half-Heusler ScAuSn(100) by r²SCAN (remark: may be polar) -> surface energy σ 1.52 J/m2
La9Co2Pb3 [P-3m1, No. 164] by r²SCAN -> elastic shear modulus 21 GPa, Young's modulus 53 GPa
LaSc3TiS8 [R-3m, No. 166] by a learned potential, Reuss's bound at 300 K, on a structure that the potential relaxed and DFT didn't -> bulk modulus in the Reuss approximation at 300 K computed with a machine-learned force field 53.2 GPa
InI (indium(I) iodide) [Cmcm, No. 63] by HSE -> calculated min. direct gap 1.60 eV
AsTeSe4 [C2/m, No. 12] by r2SCAN+D4 -> ρ 5.69 g/cm^3, energy above the convex hull of competing phases 78 meV atom⁻¹, N(EF) 0.46 per eV per atom
LiGaGe-type LiBeSb [P63mc, No. 186] by HSE06+D3 -> calculated min. direct gap 1.58 eV, calculated band gap in the presence of spin-orbit coupling 1.04 eV, ρ 4.90 g/cm^3, energy above the convex hull of competing phases 18 meV atom⁻¹
Ti3O2 [R-3c] by r²SCAN -> mean atomic volume 11.1 A^3/atom
Nb3Rh [Pm-3n, No. 223] by r2SCAN with the coupling to phonons -> Sommerfeld coefficient γ (r2SCAN, SOC-corrected where applicable) 6.66 mJ/(mol K²)
Ag2Ga2SeS3(001) [C2, No. 5] by r²SCAN -> surface energy σ 0.42 J/m2
NbMoTe4 [P-6m2] by r2SCAN, with independent particles -> thin-film extinction coefficient (k) at λ = 365 nm 2.01, index of refraction of the film at 365 nm 3.76
Dy3GaO6 [Cmc21] by a fit to the RPA's screening (on r2SCAN's bands) -> inverse screening radius 1.41 Å⁻¹
Mn3Cr(PO4)4 [P1, No. 1], temperature: 300 by r2SCAN+U (remark: without scattering by spins) -> phonon thermal conductivity κph in the direction where it is highest, from the Boltzmann equation with r2SCAN+U at 300 K 6.15 W m⁻¹ K⁻¹, directionally averaged isotopically pure lattice thermal conductivity κ_lat at 300 K from the Boltzmann transport equation with r²SCAN+U 5.88 W m⁻¹ K⁻¹, lattice thermal conductivity along the a axis at 300 K from the Boltzmann transport equation with r2SCAN+U 5.97 W m⁻¹ K⁻¹, lattice thermal conductivity along the b axis at 300 K (BTE, r2SCAN+U) 6.11 W m⁻¹ K⁻¹, lattice thermal conductivity along the c axis at 300 K (BTE, r2SCAN+U) 5.53 W m⁻¹ K⁻¹
Na6MgCl8 [Fm-3m, No. 225] by HSE -> E_f -1.97 eV/atom
Y2Hf2N3(31-1) [C2/m, No. 12] by r²SCAN -> surface energy σ 1.32 J/m2
CaRhSi2(110) [Cmcm, No. 63] by r²SCAN -> surface energy σ 1.13 J/m2
MgB2O4 [C2/c], (100) surface by r2SCAN+rVV10 -> surface energy σ 0.71 J/m2